Simulation summary

We ran harmonic transition-state theory on RPBE//rev-vdW-DF2 on *MoOCl4 + *SiCl3 → *MoOCl3 + *SiCl4 on Si-terminated tetragonal-phase MoSi2(112) (remark: the surface itself rearranges; a lower path, on which other bonds change too, may exist; a much lower path may exist; further bonds break past the saddle) and found that its lg(kf/s⁻¹) at 200 °C, site-normalised, unit coverages is -10.0, its lg(kf/s⁻¹) at 300 °C, site-normalised, unit coverages is -5.9 and its lg(kf/s⁻¹) at 400 °C, site-normalised, unit coverages is -3.1.
When the (110) 180° domain wall in orthorhombic Pca21 HfO2 (with the tetragonal pattern reversed and the polar layers in register) is calculated with r2SCAN+rVV10 (remark: not checked against measurements), the theoretical band gap Eg (of a single domain, on the supercell's k-mesh) is 4.99 eV, the theoretical band gap Eg (with the walls, on the supercell's k-mesh) is 4.97 eV, the valence-band edge shift with respect to the single domain is -0.02 eV and the ΔE_CBM (vs. single domain) is -0.05 eV.
We ran transition-state theory on rev-vdW-DF2//r2SCAN+rVV10 on the reaction MoO2Cl2 → MoO2Cl* + Cl* at a full inhibitor layer of butanal (bound by butanal → C4H7O* + ½ H2; 5.9 per nm²), less one molecule per cell, on clean molybdenum (110) surface (1.54 nm² supercell, gas pressure 10 Pa) (remark: not checked against measurements; from a constrained structure, not a true saddle; the adsorbed precursor is ionized, so this holds only at about one per cell; the top may be a constrained point on the way into the layer; with estimated vibrations) and found that its log10[k(400 °C)/s⁻¹] for the adsorbed precursor state reacting is 10.2.
We ran RPBE on silicon nitride in P63/m, hexagonal (β-Si3N4 structure, uniaxial tensile stress along [2-1-10]) and found that its tensile stress (true) at 15% extension is 43.3 GPa, its tensile stress (true) at 17.5% extension is 48.0 GPa, its tensile stress (true) at 20% extension is 51.5 GPa, its tensile stress (true) at 21.4% extension is 51.9 GPa, its tensile stress (true) at 22.5% extension is 51.8 GPa and its tensile stress (true) at 23.1% extension is 50.8 GPa.
When CH3CH(CH2)CH3 group transfer from adsorbed Al(CH3CH(CH2)CH3)F2 to the Al-terminated Al3Ta(110) surface leaving adsorbed AlF2 is calculated with harmonic transition-state theory on optB88-vdW//rev-vdW-DF2 (remark: the same calculation in rev-vdW-DF2 missed its lab check on barriers; an earlier saddle may be higher), the log10 of the forward rate constant in s⁻¹ at 200 °C is 2.0, the log10 of the forward rate constant in s⁻¹ at 300 °C is 3.9, the log10 of the forward rate constant in s⁻¹ at 400 °C is 5.2, the log10 kb (s⁻¹ per site, unit coverages) at 300 °C is 10.4 and the log10 of the reactive sticking coefficient at 300 °C is 0.0.
When the gas-phase dissociation Rh(SiH3)⁺ (rearranged) → Rh⁺ + SiH3 is calculated with ωB97M-V//ωB97X-D3(BJ) (remark: not checked against measurements; an atom's spin-orbit lowering may be too small), the ΔE_diss(0 K) is 2.83 eV.
When the reaction Al(CH3)* + 2 F* → Al vacancy + AlF2(CH3)(g) at a top Al atom (originally bonded to 5 F) on amorphous AlF3 (1.39 nm² cell) is calculated with HSE06-D3(BJ)//r2SCAN+rVV10 (remark: not checked against measurements; one site of one small amorphous model), the etch product desorption energy is 3.76 eV.
We ran r2SCAN+rVV10 on Ti-doped orthorhombic Pbcn Hf0.5Zr0.5O2 with 6.25% of cation sites doped (epitaxial constraint: polar phase (001), biaxial strain -2%, orientation of lowest energy for this phase, 1 SQS, Hf15Zr15Ti2O64) and found that its effective CN of O is 2.9 and its mean bond length at O sites is 2.072 angstrom.
When an O atom (bonded to 4 In; 3.31 Å from the defect) at an O vacancy holding one H (charge -1; as H on metal; the missing O was bonded to 1 Ga and 2 Zn; nearest metals In at 1.6 Å, In at 1.8 Å, Zn at 1.9 Å, Zn at 3.5 Å and In at 3.6 Å) in amorphous multicomponent oxide with In, Ga and Zn cations in a mole ratio of 5:1:3 is calculated with r2SCAN meta-GGA (remark: such values missed their lab check; a learned potential made the glass; it may ionize in a larger cell; metals trap two of the electrons, and in HSE06 such forms are almost never as stable as charge +1), the C_Q (e²qQ/h) of ¹⁷O is 2.76 MHz and the EFG asymmetry parameter η is 0.47.
We ran PBE0-D3(BJ)/SMD//B3LYP-D4 on the aqueous cleavage of the Si-H bond of Si(SiH3)(PH2)(OH)-H (a cluster model of silicon with phosphorus) by water (extra explicit H2O: 3, medium: pure water, mechanism: associative) (remark: this method missed its lab check; the change with temperature is unreliable) and found that its base-10 logarithm of the per-bond Eyring rate (s⁻¹) in neat water at 80 °C is -1.3 and its base-10 logarithm of the per-bond Eyring rate (s⁻¹) in neat water at 160 °C is -0.2.
When the gas-phase ion-pair formation e⁻ + Si(OMe)2(OEt) → Si(OMe)(OEt)⁺ + OCH3⁻ + e⁻ is calculated with r2SCAN-D4//ωB97X-D3(BJ) (remark: not checked against measurements), the reaction threshold energy from thermochemistry at 0 K is 9.64 eV.
When a free-standing (101) slab of tetragonal (P42/nmc) ZrO2 with 2 cation layers (indexed using lattice constants 3.6 × 3.6 × 5.2 Å, uncoated, variable-cell relaxation in plane, as-cut area basis) is calculated with one-shot HSE06 on r2SCAN+rVV10 orbitals and geometries (remark: not checked against measurements; the film left that phase as it relaxed, and what it became depends on the search; the k-mesh can miss a band edge), the ionisation energy (mean of both faces) is 8.50 eV, the average electron affinity (EA) of the top and bottom surfaces is 2.71 eV and the theoretical band gap Eg (counting any surface states) is 5.80 eV.
We ran PBE0-D3(BJ)//ωB97X-D3(BJ) on the gas-phase ion-pair formation e⁻ + Ru(acac)2(CO)2 → Ru(acac)2(CO)⁻ + CO⁺ + e⁻ (acac: acetylacetonato) (remark: not checked against measurements) and found that its reaction threshold energy from thermochemistry at 0 K is 14.70 eV.
We ran ωB97M-V//ωB97X-D3(BJ) on the gas-phase protolysis Mo(CH2CHCH2)Cp(CO)2 + HI → Mo(CH2CHCH2)I(CO)2 + CpH (remark: this method missed its lab check on transition metals' reaction enthalpies) and found that its ΔHr(T = 298 K) is 109.5 kJ/mol, its Gibbs free energy of reaction at 100 °C and 1 bar is 92.3 kJ/mol, its Gibbs free energy of reaction at 200 °C and 1 bar is 88.0 kJ/mol, its Gibbs free energy of reaction at 300 °C and 1 bar is 83.8 kJ/mol and its Gibbs free energy of reaction at 400 °C and 1 bar is 79.8 kJ/mol.
When gaseous Ti(OiPr) (name: isopropoxotitanium) is calculated with ωB97M-V//ωB97X-D3(BJ), the proportion of Ti 4s character in the extra electron's orbital in the optimised anion structure is 78 %, the residual weight of the relaxed anion's extra-electron orbital after projecting out the occupied free-atom shells is 17 % and the √⟨r²⟩ of the excess-electron orbital at the anion's equilibrium structure is 2.7 angstrom.
When an O atom (bonded to 1 In, 1 Ga and 1 Zn at 1.85 to 2.05 Å) in amorphous multicomponent oxide with In, Ga and Zn cations in a mole ratio of 1:3:2 (no defects, quench #4) is calculated with r2SCAN with semicore states (remark: such values missed their lab check; a learned potential made the glass), the C_Q (e²qQ/h) of ¹⁷O is 5.81 MHz.
We ran RPBE//r2SCAN+rVV10 on the reaction C4H7O* + H2 → butanal + H* at a full inhibitor layer of butanal (bound by butanal → C4H7O* + ½ H2; 3.8 per nm²) on bare Ru(0001) (1.57 nm² cell) (remark: r2SCAN+rVV10 missed its lab check on layers' densities and losses; includes a rearrangement of the surface; the adsorbed molecule has a nearly broken bond) and found that its activation barrier from the adsorbed state is 0.06 eV.
We ran scalar-relativistic MP2 on a single gas-phase pair of neutral Zn and I atoms (lowest electronic state found, relative to the separated-atom limit) (remark: not checked against measurements) and found that its interaction energy at a separation of 2.2 Å is -1.126 eV and its interaction energy at a separation of 2.4 Å is -1.469 eV.
When an O atom (bonded to 2 Ga and 1 Zn; 3.49 Å from the defect) at interstitial H (charge -1; as a hydroxyl; nearest metals Ga at 2.4 Å, Zn at 2.6 Å, Zn at 2.6 Å, In at 2.8 Å and Ga at 2.9 Å) in amorphous multicomponent oxide with In, Ga and Zn cations in a mole ratio of 2:2:1 is calculated with r2SCAN meta-GGA (remark: not checked against measurements; a learned potential made the glass; it may ionize in a larger cell; metals trap two of the electrons, and in HSE06 such forms are almost never as stable as charge +1; without the cell's charged background, about 0.2 eV higher per unit of positive charge; with the core hole its sign may differ), the ΔEB(O 1s, initial state) with respect to the pristine-film O average is -0.39 eV and the defect-induced initial-state shift in the O 1s binding energy of the same atom is 0.00 eV.
We ran scalar-relativistic Hartree-Fock on an isolated pair of neutral Sn and Xe atoms (lowest electronic state found, relative to the separate atoms) (remark: not checked against measurements) and found that its interaction energy at a separation of 1.4 Å is 69.88 eV, its interaction energy at a separation of 1.5 Å is 49.89 eV, its interaction energy at a separation of 1.6 Å is 35.86 eV, its interaction energy at a separation of 1.8 Å is 18.65 eV, its interaction energy at a separation of 2 Å is 9.734 eV and its interaction energy at a separation of 2.2 Å is 5.104 eV.
When the gas-phase dissociation Mo(EtCp)(CO)⁺ → Mo(CO) + EtCp⁺ is calculated with ωB97M-V//ωB97X-D3(BJ) (remark: not checked against measurements; a ground state's spin is unsure), the ΔE_diss(0 K) is 5.90 eV.
When the gas-phase ion-pair formation e⁻ + Sn(O)Me → SnMe⁺ + O⁻ + e⁻ is calculated with B2GP-PLYP-D3(BJ)//ωB97X-D3(BJ) (remark: not checked against measurements), the reaction threshold energy from thermochemistry at 0 K is 8.84 eV.
When the reaction CCCCC* → CCCC* + C* on Si-terminated C54-TiSi2(111) is calculated with r2SCAN+rVV10//rev-vdW-DF2 (remark: the same calculation in rev-vdW-DF2 missed its lab check; the surface itself rearranges; the barrier may be too low, as DFT didn't follow the whole path), the activation energy from the adsorbed reactant is 1.52 eV.
We ran ωB97M-V//ωB97X-D3(BJ) on the gas-phase dissociation GeMe2Br2⁺ → GeMe2Br⁺ + Br (remark: not checked against measurements) and found that its ΔE_diss(0 K) is 0.88 eV.
We ran r2SCAN+rVV10 on w-GaN:Lu with Lu at 33.3% of cation sites ((0001) film, -1% epitaxial strain, one Ga32Lu16N48 SQS supercell, single-domain state) (remark: not checked against measurements) and found that its elastic constant C11 is 268 GPa, its elastic constant C12 is 141 GPa, its elastic constant C13 is 125 GPa, its elastic constant C33 is 244 GPa and its elastic constant C44 is 65 GPa.
When one Mn atom on a free-standing 1H-WSe2 sheet missing one complete WSe_6 trigonal prism is calculated with RPBE on r2SCAN+rVV10 geometries (remark: the same calculation in r2SCAN+rVV10 missed its lab check; the empty opening is metastable), the E_ads at the most favorable site, referenced to the isolated atom, positive for binding is 4.61 eV and the energy of the lowest-energy site referenced to the adatom on the pristine sheet is -4.70 eV.
When Sc2Ni2Sn in P4/mbm, tetragonal (cell and coordinates from the r²SCAN meta-GGA) is calculated with r2SCAN meta-GGA, the (ρ₀λ)_a, constant mean free path is 18.4 ×10⁻¹⁶ Ω m², the ρλ along the c axis at constant λ is 7.53 ×10⁻¹⁶ Ω m² and the product of bulk resistivity and electron mean free path ρ0λ (constant λ, conductivity averaged over directions) is 12.4 ×10⁻¹⁶ Ω m².
We ran r2SCAN+rVV10 on Ce-doped orthorhombic Pbcn Hf0.5Zr0.5O2 with 3.12% of cation sites doped (unstressed, disorder represented by a single Zr16Hf15CeO64 quasirandom cell) and found that its minimum pseudocubic lattice parameter is 4.978 angstrom, its intermediate pseudocubic lattice parameter is 5.208 angstrom and its largest of the three pseudocubic cell lengths is 5.680 angstrom.
When a substitutional zinc impurity at the gallium site in gallium phosphide (1E20 defects/cc, defect charge -1, free-carrier scattering off) is calculated with r2SCAN + T-matrix and Boltzmann transport (remark: this method missed its lab check on dopants that give free carriers; the defect's scattering is probably a little low), the κ_lat at 300 K with the defect modeled as a pure force-constant perturbation is 89.0 W/(m K).
When monoclinic HfO2 of space group P21/c doped with Y (6.25% of cation sites) and Ti (3.12% of cation sites), compensated by vacancies on 1.56% of O sites (unstressed, disorder represented by a single Hf29Y2TiO63 quasirandom cell) is calculated with HSE06 hybrid DFT, the ⟨ε^S⟩, static relative permittivity is 17.1, the lowest principal clamped static permittivity ε^S is 15.0, the intermediate principal static dielectric constant at constant strain is 17.5 and the highest principal static relative permittivity at constant strain is 18.9.
We ran r2SCAN on HSE06 geometries on C on N's site next to a vacancy of N in wurtzite AlN in P63mc (charge +3, spin 1/2, about Cs symmetry, nucleus: N with 4 Al at 1.80 to 1.92 Å, 3.1 Å from the atom with the most spin, mean of 2 alike) and found that its CQ(¹⁴N) is -0.43 MHz and its integrated spin magnetization in the atom's Voronoi volume is 0.015 electrons.
We ran CCSD(T)//ωB97X-D3(BJ) on the gas-phase dissociative electron attachment e⁻ + NsBu2 → CH3CH2CH(CH3)N + CH3CHCH2CH3⁻ (parent molecule: di-sec-butylaminyl radical) (remark: not checked against measurements) and found that its reaction threshold energy from thermochemistry at 0 K is 3.32 eV.